First-principles data

We ran DFT (r2SCAN) on cubic V$_6$PtGa (space group Pm$\bar{3}$, No. 200) and found that its Im ε$_{inter}$ at ħω = 0.5 eV is 108, its Im ε$_{inter}$ at ħω = 0.75 eV is 48, its Im ε$_{inter}$ at ħω = 1 eV is 57, its Im ε$_{inter}$ at ħω = 1.25 eV is 57, its Im ε$_{inter}$ at ħω = 1.5 eV is 44 and its Im ε$_{inter}$ at ħω = 2 eV is 35.
When hexagonal Zr$_7$Co$_3$ (space group P6$_3$mc, No. 186) is calculated with DFT (r2SCAN), the Im ε$_{inter}$ at ħω = 0.5 eV is 129, the Im ε$_{inter}$ at ħω = 0.75 eV is 76, the Im ε$_{inter}$ at ħω = 1 eV is 47, the Im ε$_{inter}$ at ħω = 1.25 eV is 35, the Im ε$_{inter}$ at ħω = 1.5 eV is 31 and the Im ε$_{inter}$ at ħω = 2 eV is 27.
We ran DFT (r2SCAN) on rhombohedral BaRh$_2$Ga (space group R$\bar{3}$m, No. 166) and found that its Im ε$_{inter}$ at ħω = 0.5 eV is 24, its Im ε$_{inter}$ at ħω = 0.75 eV is 20, its Im ε$_{inter}$ at ħω = 1 eV is 22, its Im ε$_{inter}$ at ħω = 1.25 eV is 19, its Im ε$_{inter}$ at ħω = 1.5 eV is 15 and its Im ε$_{inter}$ at ħω = 2 eV is 11.
When monoclinic CaIn$_3$Bi$_4$ (space group C2/m, No. 12) is calculated with r²SCAN+rVV10, the Im ε$_{inter}$ at ħω = 3 eV is 13 and the Im ε$_{inter}$ at ħω = 5 eV is 4.1.
When LaFeNi2 (space group P63/mmc) is calculated with DFT (r2SCAN), the Im ε$_{inter}$ at ħω = 3 eV is 15 and the Im ε$_{inter}$ at ħω = 5 eV is 5.8.
When hexagonal BaZnSi (space group P$\bar{6}$m2, No. 187) is calculated with DFT (r2SCAN), the Im ε$_{inter}$ at ħω = 0.5 eV is 3.8, the Im ε$_{inter}$ at ħω = 0.75 eV is 0.22, the Im ε$_{inter}$ at ħω = 1 eV is 7.8, the Im ε$_{inter}$ at ħω = 1.25 eV is 33, the Im ε$_{inter}$ at ħω = 1.5 eV is 21 and the Im ε$_{inter}$ at ħω = 2 eV is 9.4.
When tetragonal ZrInBi (space group I4/mmm, No. 139) is calculated with r²SCAN+rVV10, the Im ε$_{inter}$ at ħω = 0.5 eV is 72, the Im ε$_{inter}$ at ħω = 0.75 eV is 43, the Im ε$_{inter}$ at ħω = 1 eV is 34, the Im ε$_{inter}$ at ħω = 1.25 eV is 26, the Im ε$_{inter}$ at ħω = 1.5 eV is 22 and the Im ε$_{inter}$ at ħω = 2 eV is 21.
When tetragonal Th$_4$Si$_3$S (space group I4/mmm, No. 139) is calculated with DFT (r2SCAN), the Im ε$_{inter}$ at ħω = 3 eV is 14 and the Im ε$_{inter}$ at ħω = 5 eV is 6.1.
When Ag2RuO4 (space group C2/m) is calculated with DFT (r2SCAN), the Im ε$_{inter}$ at ħω = 0.5 eV is 21, the Im ε$_{inter}$ at ħω = 0.75 eV is 28, the Im ε$_{inter}$ at ħω = 1 eV is 28, the Im ε$_{inter}$ at ħω = 1.25 eV is 20, the Im ε$_{inter}$ at ħω = 1.5 eV is 14 and the Im ε$_{inter}$ at ħω = 2 eV is 12.
We ran DFT (r2SCAN) on orthorhombic AgAu$_3$Zn$_8$ (space group Fmmm, No. 69) and found that its Im ε$_{inter}$ at ħω = 0.5 eV is 59, its Im ε$_{inter}$ at ħω = 0.75 eV is 36, its Im ε$_{inter}$ at ħω = 1 eV is 27, its Im ε$_{inter}$ at ħω = 1.25 eV is 22, its Im ε$_{inter}$ at ħω = 1.5 eV is 16 and its Im ε$_{inter}$ at ħω = 2 eV is 13.
When trigonal ZrMn$_2$C$_2$ (space group P$\bar{3}$m1, No. 164) is calculated with DFT (r2SCAN), the Im ε$_{inter}$ at ħω = 0.5 eV is 39, the Im ε$_{inter}$ at ħω = 0.75 eV is 43, the Im ε$_{inter}$ at ħω = 1 eV is 31, the Im ε$_{inter}$ at ħω = 1.25 eV is 26, the Im ε$_{inter}$ at ħω = 1.5 eV is 23 and the Im ε$_{inter}$ at ħω = 2 eV is 17.
We ran r²SCAN+rVV10 on monoclinic Sr$_5$Au$_2$N$_2$ (space group C2/m, No. 12) and found that its Im ε$_{inter}$ at ħω = 3 eV is 4.6 and its Im ε$_{inter}$ at ħω = 5 eV is 3.6.
We ran DFT (r2SCAN) on Sr3Ag2Sn4 (space group C2/m) and found that its Im ε$_{inter}$ at ħω = 3 eV is 15 and its Im ε$_{inter}$ at ħω = 5 eV is 5.2.
We ran DFT (r2SCAN) on Ni2ZnP2 (space group C2/m) and found that its Im ε$_{inter}$ at ħω = 3 eV is 14 and its Im ε$_{inter}$ at ħω = 5 eV is 11.
When tetragonal PdAg (space group I4$_1$/amd, No. 141) is calculated with DFT (r2SCAN), the Im ε$_{inter}$ at ħω = 0.5 eV is 37, the Im ε$_{inter}$ at ħω = 0.75 eV is 29, the Im ε$_{inter}$ at ħω = 1 eV is 25, the Im ε$_{inter}$ at ħω = 1.25 eV is 21, the Im ε$_{inter}$ at ħω = 1.5 eV is 27 and the Im ε$_{inter}$ at ħω = 2 eV is 19.
We ran DFT (r2SCAN) on BaIr2Ga2B (space group P4/mmm) and found that its Im ε$_{inter}$ at ħω = 0.5 eV is 11, its Im ε$_{inter}$ at ħω = 0.75 eV is 10, its Im ε$_{inter}$ at ħω = 1 eV is 14, its Im ε$_{inter}$ at ħω = 1.25 eV is 16, its Im ε$_{inter}$ at ħω = 1.5 eV is 15 and its Im ε$_{inter}$ at ħω = 2 eV is 17.
We ran r²SCAN+rVV10 on monoclinic CuIn$_2$Te$_4$ (space group C2/m, No. 12) and found that its Im ε$_{inter}$ at ħω = 0.5 eV is 9.4, its Im ε$_{inter}$ at ħω = 0.75 eV is 12, its Im ε$_{inter}$ at ħω = 1 eV is 11, its Im ε$_{inter}$ at ħω = 1.25 eV is 8.7, its Im ε$_{inter}$ at ħω = 1.5 eV is 9.0 and its Im ε$_{inter}$ at ħω = 2 eV is 7.5.
We ran DFT (r2SCAN) on orthorhombic Zr$_3$GeC (space group Cmcm, No. 63) and found that its Im ε$_{inter}$ at ħω = 0.5 eV is 34, its Im ε$_{inter}$ at ħω = 0.75 eV is 19, its Im ε$_{inter}$ at ħω = 1 eV is 18, its Im ε$_{inter}$ at ħω = 1.25 eV is 19, its Im ε$_{inter}$ at ħω = 1.5 eV is 17 and its Im ε$_{inter}$ at ħω = 2 eV is 15.
We ran DFT (r2SCAN) on rhombohedral Ag$_3$Zn$_2$Ga$_6$ (space group R$\bar{3}$m, No. 166) and found that its Im ε$_{inter}$ at ħω = 0.5 eV is 203, its Im ε$_{inter}$ at ħω = 0.75 eV is 100, its Im ε$_{inter}$ at ħω = 1 eV is 53, its Im ε$_{inter}$ at ħω = 1.25 eV is 37, its Im ε$_{inter}$ at ħω = 1.5 eV is 26 and its Im ε$_{inter}$ at ħω = 2 eV is 23.
We ran DFT (r2SCAN) on tetragonal Ti$_6$FeRh (space group I4/mmm, No. 139) and found that its Im ε$_{inter}$ at ħω = 0.5 eV is 67, its Im ε$_{inter}$ at ħω = 0.75 eV is 54, its Im ε$_{inter}$ at ħω = 1 eV is 34, its Im ε$_{inter}$ at ħω = 1.25 eV is 31, its Im ε$_{inter}$ at ħω = 1.5 eV is 28 and its Im ε$_{inter}$ at ħω = 2 eV is 26.
We ran DFT (r2SCAN) on La3NiRh2In2Sn (space group Amm2) and found that its Im ε$_{inter}$ at ħω = 3 eV is 13 and its Im ε$_{inter}$ at ħω = 5 eV is 7.9.
When hexagonal Y$_5$Ge$_3$ (space group P6$_3$/mcm, No. 193) is calculated with DFT (r2SCAN), the Im ε$_{inter}$ at ħω = 3 eV is 13 and the Im ε$_{inter}$ at ħω = 5 eV is 9.6.
We ran DFT (r2SCAN) on SrLaIr2Ge4 (space group Amm2) and found that its Im ε$_{inter}$ at ħω = 0.5 eV is 47, its Im ε$_{inter}$ at ħω = 0.75 eV is 33, its Im ε$_{inter}$ at ħω = 1 eV is 26, its Im ε$_{inter}$ at ħω = 1.25 eV is 23, its Im ε$_{inter}$ at ħω = 1.5 eV is 18 and its Im ε$_{inter}$ at ħω = 2 eV is 14.
We ran DFT (r2SCAN) on hexagonal Ta$_4$AuAlC$_2$ (space group P$\bar{6}$m2, No. 187) and found that its Im ε$_{inter}$ at ħω = 3 eV is 18 and its Im ε$_{inter}$ at ħω = 5 eV is 8.8.